Simulation summary

At the r2SCAN with a full core hole level, an O atom (neighbours Ga at 1.82 Å (which has 4 O), Zn at 1.89 Å (3 O), Ga at 1.91 Å (4 O); 2.81 Å from the defect) at an O vacancy (charge 0; the missing O was bonded to 2 Ga and 1 Zn; nearest metals Zn at 1.4 Å, Ga at 1.7 Å, Ga at 3.0 Å, Ga at 3.1 Å and Ga at 3.4 Å) in amorphous Ga-Zn oxide (Ga:Zn = 1:1) (remark: such values missed their lab check; a learned potential made the glass) shows a shift of the onset of the O K-edge absorption (relative to the same atom without the defect) of -0.13 eV and a shift of the centroid of the O K-edge absorption (relative to the same atom without the defect) of 0.05 eV.
According to r2SCAN with a full core hole, an O atom (neighbours Ga at 1.77 Å (which has 3 O), Zn at 1.96 Å (4 O), In at 2.19 Å (5 O); 3.48 Å from the defect) at an O vacancy (charge +2; the missing O was bonded to 1 Ga and 2 Zn; nearest metals Zn at 2.2 Å, Ga at 2.7 Å, Zn at 2.8 Å, Zn at 3.0 Å and Ga at 3.5 Å) in amorphous InGaZnO4 (cooled at 3 K/ps) (remark: such values missed their lab check; a learned potential made the glass; includes a lasting rearrangement of the glass) has a shift of the onset of the O K-edge absorption (relative to the same atom without the defect) of -0.23 eV and a shift of the centroid of the O K-edge absorption (relative to the same atom without the defect) of -0.04 eV.